Within r²SCAN, the zirconium-phosphorus pair (Zr_Si–P_Si) in quartz (silica) (P3_221) (lowest-energy configuration for each charge state) (remark: not checked against measurements) is found to have a relaxation volume (charge +1, Fermi level at the valence band top) of 12.9 Å³, a relaxation volume (charge +1, Fermi level at the conduction band bottom) of 27.9 Å³, a slope of the formation energy with tensile biaxial strain in the (001) plane (charge +1, Fermi level at the valence band top) of -49 meV/%, a slope of the formation energy with tensile strain under uniaxial stress along [100] (charge +1, Fermi level at the valence band top, minimum over orientations) of -60 meV/% and a slope of the formation energy with tensile strain under uniaxial stress along [100] (charge +1, Fermi level at the valence band top, maximum over orientations) of 52 meV/%.
The nearest metal to an H on metal at an O vacancy holding two H (charge +2) in amorphous gallium zinc oxide with an atomic Ga:Zn ratio of 1:5 was studied in LAK ΔSCF on r2SCAN geometries (remark: not checked against measurements; a learned potential made the glass; some sites include a lasting rearrangement of the glass), where its scatter (1σ) of the core-level Ga 2p binding-energy shift (over 4 sites where that is Ga) equals 0.14 eV.
Within ωB97M-V/SMD//B3LYP-D4, the intermediate in the aqueous cleavage of the Si-O bond of Si(OH)3-OB(OH)2 (a cluster model of borosilicate glass) by H2PO4⁻ (3 further explicit waters, etchant at 1 mol/L, associative path; at this point: adduct) is found to have a Si-O Wiberg bond order (bond to the leaving group) of 0.55, an intrinsic atomic orbital charge on the central Si of 1.88 e and an intrinsic atomic orbital charge on the leaving O of -0.89 e.
the aqueous oxidation of the Si-P bond of SiH2(OH)-PH2 (a cluster model of phosphorus-doped silicon) by H2SO5 (nonconcerted oxidation, 3 additional explicit H₂O, 1 M preformed etchant complex) was studied in B3LYP-D4/C-PCM (remark: this method missed its lab check; B3LYP-D4 and ωB97M-V disagree, so the saddle may be misplaced), where its Gibbs energy rise at 25 °C (between the two points that set ωB97M-V's barrier) equals 49.0 kJ/mol.
He migration by the interstitial mechanism in anatase TiO2 (I41/amd) (path: the lowest for long-range travel, charge 0) was studied in PBEsol (remark: not checked against measurements), where its lowest principal value of the saddle's elastic dipole less the ground state's orientation average (positive if it expands the crystal) equals -1.2 eV, its middle principal value of the saddle's elastic dipole less the ground state's orientation average (positive if it expands the crystal) equals 2.1 eV and its highest principal value of the saddle's elastic dipole less the ground state's orientation average (positive if it expands the crystal) equals 2.2 eV.
Within rev-vdW-DF2, the band of the antisymmetric N-C stretch of CH3 bonded to N (mixed with the rock of CH3 bonded to N; the higher in wavenumber of 2 such; one mode per cell) at the reacting site before the step NMe2* + H* → HNMe2 (earlier: HNMe2 dissociates at a bond to H) on clean Ir(111) (supercell cross-section 1.0 nm²) is found to have a mean length of the stretching bonds of 1.475 Å.
The band of the rock of CH2 bonded to C and N (mixed with the rock of CH3 bonded to C; the lower in wavenumber of 2 such; 4 modes per cell) at the reacting site after the step Hf(NEtMe)4 → Hf(NEtMe)3* + NEtMe* on clean germanium (100) surface with p(2×2) dimer buckling (supercell cross-section 1.3 nm²) was studied in PBEsol (remark: not checked against measurements; another conformer than in r2SCAN+rVV10; the product may have lower forms; rough, from few k-points), where its infrared intensity (per cell, summed over both in-plane directions) equals 21 km/mol.
Within r²SCAN, an O atom (bonded to 2 Ga and 1 Zn; 3.09 Å from the defect) at interstitial H (charge -1; as a hydroxyl; nearest metals Ga at 2.5 Å, Zn at 2.5 Å, Zn at 2.5 Å, Ga at 3.0 Å and Ga at 3.0 Å) in amorphous gallium zinc oxide with an atomic Ga:Zn ratio of 2:1 (remark: such values missed their lab check; a learned potential made the glass; metals trap two of the electrons; includes a lasting rearrangement of the glass) is found to have a quadrupole coupling C_Q of ¹⁷O of 5.15 MHz and a field-gradient asymmetry η of 0.74.
Within one-shot HSE06 on r2SCAN+rVV10 orbitals and geometries, a wurtzite ZnO (10-10) slab model (space group P63mc, 6 cation layers, no substrate) (bare 2×1 supercell of 34 Å² with 1 Ca substituting for Zn, dopants in cation layer 2 from the surface) (remark: not checked against measurements; the k-mesh can miss a band edge) is found to have an ionisation energy (face near the dopants) of 7.15 eV, an ionisation energy (far face) of 6.94 eV, an electron affinity (face near the dopants) of 4.68 eV, an electron affinity (far face) of 4.48 eV and a calculated band gap (counting any surface states) of 2.5 eV.
Within HISS, interstitial W in α-Al2O3 (R-3c) (net spin 0 μB at charge 0 and 1 μB at charge -1) (remark: a lower electronic state was found; one charge is never the lowest (negative U); from an extrapolated curve; such values missed their lab check) is found to have a relaxation energy (charge -1, from the geometry of charge 0) of 3.11 eV.
Within DD-r2SCAN, zinc-site antimony (Sb_Zn) in wurtzite zinc oxide (P6_3mc) (net spin moment: 1 μB for charge +2, 0 μB for charge +1) (remark: one charge is never the lowest (negative U); such barriers missed their lab check, and real ones can be far lower) is found to have a classical capture barrier from the configuration-coordinate curves (electron capture at charge +2) of 0.26 eV, a Marcus capture barrier (electron capture at charge +2) of 0.11 eV, a classical capture barrier from the configuration-coordinate curves (hole capture at charge +1) of 0.26 eV and a Marcus capture barrier (hole capture at charge +1) of 0.28 eV.
Al(CH3)3 adsorbed on Ru(0001) precovered with 3.1 Me-amd per nm² (1.59 nm² cell, Me-amd: N,N'-dimethylacetamidinate) was studied in r2SCAN+rVV10//rev-vdW-DF2 (remark: the same calculation in rev-vdW-DF2 missed its lab check on clean surfaces; a pose with a barely broken bond is lower; an adsorbed state may be short-lived; it may split as it lands; the clean surface's cell may differ in width; it binds differently on the clean surface), where its change in adsorption energy from the clean surface (positive if weaker) equals 1.77 eV.